transition-state theory on r²SCAN+rVV10 gives one He atom in amorphous phase of InGaZnO4 (at one cell's bottleneck, in a ring of 1 Ga, 1 In, 2 Zn and 4 O atoms, centred 1.58 Å from the nearest atom of the undisturbed glass, closest contact He to Zn 1.85 Å) (remark: not checked against measurements; a learned potential made the glass; uncertain by an order of magnitude or more; a real film may be far more permeable) a log_10 of the 25 °C dilute-gas permeability through that cell, expressed in mol s⁻¹ m⁻¹ Pa⁻¹ of -41.1, a log_10 of the 200 °C dilute-gas permeability through that cell, expressed in mol s⁻¹ m⁻¹ Pa⁻¹ of -30.9 and a log_10 of the 400 °C dilute-gas permeability through that cell, expressed in mol s⁻¹ m⁻¹ Pa⁻¹ of -25.7.